Computed values

1. the gas-phase dissociation HCN → CH + N, parent molecule: hydrogen cyanide: PBE0-D3(BJ)//ωB97X-D3(BJ) (remark: not checked against measurements) D_0 9.62 eV
2. homolytic cleavage of the Ba–Br bond in gaseous BaBr: PBE0-D3(BJ)//ωB97X-D3(BJ) (remark: not checked against measurements) D_0 4.18 eV
3. gas-phase dissociation GeEtCl → GeEt + Cl: B2GP-PLYP-D3(BJ)//ωB97X-D3(BJ) (remark: not checked against measurements) D_0 4.14 eV
4. gas-phase dissociation As(tBu)Cl2 → As(tBu)Cl + Cl: r²SCAN-D4//ωB97X-D3(BJ) (remark: not checked against measurements) D_0 3.35 eV
5. gas-phase dissociation MoO(OMe) → MoO + OCH3: CCSD(T)//ωB97X-D3(BJ) (remark: not checked against measurements; some of this molecule's thresholds have a large triples correction) D_0 4.62 eV
6. gas-phase dissociation MoCp(CO)(NO) → MoCp(CO) + NO: ωB97M-V//ωB97X-D3(BJ) (remark: not checked against measurements; far from the other functionals; a ground state's spin is unsure) D_0 2.99 eV
7. gas-phase dissociation Si(O)MeCl → Si(O)Me + Cl: CCSD(T)//ωB97X-D3(BJ) (remark: not checked against measurements) D_0 4.55 eV
8. O atom loss from gaseous IrO₂Br to form IrOBr: CCSD(T)//ωB97X-D3(BJ) (remark: not checked against measurements; some of this molecule's thresholds have a large triples correction; spin-contaminated) D_0 5.02 eV
9. the gas-phase dissociation TaF3(OH) → TaF2(OH) + F: r²SCAN-D4//ωB97X-D3(BJ) (remark: not checked against measurements) D_0 6.04 eV
10. the gas-phase dissociation GaF2(OH) → GaF2 + OH: CCSD(T)//ωB97X-D3(BJ) (remark: not checked against measurements) D_0 4.36 eV
11. gas-phase dissociation RuMe → Ru + CH3: CCSD(T)//ωB97X-D3(BJ) (remark: not checked against measurements; an atom's spin-orbit lowering may be too small) D_0 2.23 eV
12. the gas-phase dissociation Mg(SiH3)2 → Mg(SiH3) + SiH3: B2GP-PLYP-D3(BJ)//ωB97X-D3(BJ) (remark: not checked against measurements) D_0 2.44 eV
13. Cl atom loss from gaseous SnCl(NH₂) to form Sn(NH₂): B2GP-PLYP-D3(BJ)//ωB97X-D3(BJ) (remark: not checked against measurements) D_0 4.08 eV
14. the gas-phase dissociation AlCl2(NCO) → AlCl(NCO) + Cl: ωB97M-V//ωB97X-D3(BJ) (remark: not checked against measurements) D_0 5.10 eV
15. H atom loss from gaseous InH₂(NH₃) to form InH(NH₃): r²SCAN-D4//ωB97X-D3(BJ) (remark: not checked against measurements) D_0 1.77 eV
16. gas-phase dissociation SiCl3(dmae) → SiCl3 + dmae, dmae: 2-dimethylaminoethoxo: B2GP-PLYP-D3(BJ)//ωB97X-D3(BJ) (remark: not checked against measurements) D_0 5.15 eV